## rearranged form of amorphous Si3N4 with F and NH, one impact of a neutral 15 eV Ar atom, incident along the normal, on a line that passes 1.77 Å from H 0.7 Å above the top and 1.30 Å from N at the top, slab at 0 K, depths below the host's highest atom, negative above it
r2SCAN molecular dynamics results
remark: one trajectory, not a mean; a learned potential made the glass
gain in potential energy (at 1.3 fs): -0.01 eV
gain in potential energy (at 8.8 fs): 0.15 eV
gain in potential energy (at 16.3 fs): 1.09 eV
gain in potential energy (at 25.3 fs): 4.03 eV
gain in potential energy (at 35.8 fs): 6.58 eV
gain in potential energy (at 40.3 fs): 7.90 eV

## (101) α-cristobalite SiO$_2$ with an OCH$_3$ density of 4.9 nm⁻², recoil ejection of SiO(CH3) from the surface, individual trajectory after a 31.68 eV surface-normal kick toward the vacuum on SiO(CH$_3$) as a whole, linked to the slab by 3 Si–O bonds, its Si located 3.33 Å below the uppermost atom, 1.63 nm² cell at 0 K
r2SCAN molecular dynamics results
gain in potential energy (at 49.55 fs): 19.38 eV
gain in potential energy (at 58.26 fs): 20.62 eV
gain in potential energy (at 67.58 fs): 20.03 eV
gain in potential energy (at 77.88 fs): 20.37 eV